Computed values

## Ca single atom on free-standing 1L 1T-PtSe2 with one V_Pt
RPBE on r2SCAN+rVV10 geometries results
remark: not checked against measurements; the atom pulls one of the sheet's from its place; leaving the opening costs more
out-of-plane diffusion barrier across the sheet from the top side, from the landing site: 1.75 eV
through-sheet diffusion barrier from below, starting at the landing site: 1.41 eV

## a-In-Ga-O (cation ratio In:Ga = 1:1), O atom (bonded to 1 In and 2 Ga; 3.10 Å from the defect) at an O vacancy holding one H (charge +1; as H on metal; the missing O was bonded to 2 In and 1 Ga; nearest metals Ga at 1.7 Å, In at 2.2 Å, In at 2.3 Å, In at 3.6 Å and In at 3.7 Å)
r²SCAN results
remark: such values missed their lab check; a learned potential made the glass
¹⁷O quadrupole coupling constant (C_Q): 3.78 MHz
quadrupole asymmetry parameter η: 0.31